Computed values

We ran GW (G₀W₀@HSE06) on KAuS2O8 [P-1] and found that its calculated min. direct gap is 5.686 eV.